First-principles data

compound, symmetry, functional, result
BiIrBr6, C2, r2SCAN+rVV10, occupation n_6s per Bi atom 2.0; VBM-referenced center of mass of the occupied Bi 6s partial DOS -10.26 eV; occupation n_6p per Bi atom 2.0; occupation n_5d per Ir atom 7.6; VBM-referenced center of mass of the occupied Ir 5d partial DOS -2.34 eV; occupation n_4p per Br atom 5.3
ordered AlSb0.5As0.5, #122, r2SCAN+rVV10 shifted to the HSE06 gap, static refractive index n(0) 3.02; ε_∞ 9.12; refractive index n (λ = 589 nm) 3.39; long-wavelength birefringence 0.005; double refraction for 589 nm light 0.004; lowest photon energy with direct absorption coefficient α_dir ≥ 1 μm⁻¹ 2.64 eV
MgRu6Si5, Immm, r2SCAN, interband contribution to ε_2 at 0.5 eV 34; interband contribution to ε_2 at 0.75 eV 9.1; interband contribution to ε_2 at 1 eV 4.2; interband contribution to ε_2 at 1.25 eV 2.6; interband contribution to ε_2 at 1.5 eV 3.1; interband contribution to ε_2 at 2 eV 7.1
K3Li2NbF9, #164, r2SCAN, local magnetic moment on Nb 0.48 μ_B